DFT results

r²SCAN run on HfTi5C3N3 in Cm, No. 8, +2.4% isotropic strain within the (100) plane finished: N(E) within ~0.4 eV of EF = 0.309 states/eV per atom, E_strained − E_unstrained = 20.87 meV atom⁻¹, average in-plane stress (tensile positive) = 12.96 GPa
r²SCAN+rVV10 run on TaMo3S7Te in Cm, No. 8, -1.5% isotropic strain within the (100) plane (remark: doubtful) finished: N(E) within ~0.4 eV of EF = 0.252 states/eV per atom
LAK run on spinel LiV2O4 finished: N(E) within ~0.4 eV of EF = 0.274 states/eV per atom, near-EF spin polarization = 96.88 %, maximum local spin moment = 1.425 μ_B
GGA-PBEsol run on MoFeNi2 in Pmmm, No. 47, +3% isotropic strain within the (001) plane finished: N(E) within ~0.4 eV of EF = 1.018 states/eV per atom, maximum local spin moment = 2.292 μ_B, E_strained − E_unstrained = 29.08 meV atom⁻¹, average in-plane stress (tensile positive) = 12.96 GPa
r²SCAN run on SnCSi2Te8 in P3m1, No. 156 finished: N(E) within ~0.4 eV of EF = 0.722 states/eV per atom
r²SCAN run on MnFe4Ni11 in Cm finished: N(E) within ~0.4 eV of EF = 0.719 states/eV per atom, near-EF spin polarization = -59.45 %, maximum local spin moment = 3.490 μ_B
GGA-PBEsol run on AuAg9InSn in P4mm, No. 99, [001] axis strained uniaxially by +2% finished: N(E) within ~0.4 eV of EF = 0.287 states/eV per atom, E_strained − E_unstrained = 0.661 meV atom⁻¹, applied uniaxial stress (σ > 0 for tension) = 0.739 GPa
r²SCAN run on Fe in I4/mmm, No. 139, -0.5% isotropic strain within the (001) plane finished: N(E) within ~0.4 eV of EF = 1.085 states/eV per atom, maximum local spin moment = 2.469 μ_B, E_strained − E_unstrained = 0.376 meV atom⁻¹, average in-plane stress (tensile positive) = -1.399 GPa; vs observed: unstrained Fe (γ (fcc)): ordered moment 0.7 μB (for Fe, precipitates in fcc copper, 1.5-4.6 K, neutron diffraction)
LDA run on W3ReSe8 in P-6m2, No. 187, [11-20] axis strained uniaxially by -0.8% finished: N(E) within ~0.4 eV of EF = 0.249 states/eV per atom, maximum local spin moment = 0.000 μ_B
GGA-PBE run on InHgO in Cmme, No. 67 finished: N(E) within ~0.4 eV of EF = 0.407 states/eV per atom
GGA-PBEsol run on Ag2Nb3S6Te in Amm2, No. 38, -3% isotropic strain within the (001) plane finished: N(E) within ~0.4 eV of EF = 0.374 states/eV per atom, E_strained − E_unstrained = 26.94 meV atom⁻¹, average in-plane stress (tensile positive) = -7.787 GPa
GGA-PBE run on TaWMo2Ge4Si4 in Imm2, No. 44, at 10 GPa finished: N(E) within ~0.4 eV of EF = 0.277 states/eV per atom